Simulation summary

HfO2 (Pca21), Zr on Hf's site next to interstitial O, charge +1, spin 1/2, about C1 symmetry, nucleus: O with 2 Hf at 2.06 to 2.10 Å and 1 Zr at 2.18 Å, 3.4 Å from the atom with the most spin; DFT-HSE06 (remark: this charge is never the stable one; the electron may be partly the host's own); ¹⁷O Fermi contact term -4.18 MHz; ¹⁷O anisotropic hfi parameter (A∥ − a)/2 -3.83 MHz; ¹⁷O quadrupole coupling constant 1.77 MHz; nuclear quadrupole coupling asymmetry η 0.61; Voronoi spin population of the atom 0.021 electrons; atomic s spin population ρ_s (PAW sphere) 0.001 electrons
α-aluminum oxide (R-3c), N–F defect pair (NO–FO), charge -1, spin 1/2, about C1 symmetry, nucleus: O with 4 Al at 1.83 to 1.95 Å, 1.88 Å from the atom with the most spin; r2SCAN on HSE06 geometries (remark: this charge is never the stable one; in a test radical the isotropic part was over 25% off the all-electron value); ¹⁷O Fermi contact term -98.1 MHz; ¹⁷O anisotropic hfi parameter (A∥ − a)/2 -5.54 MHz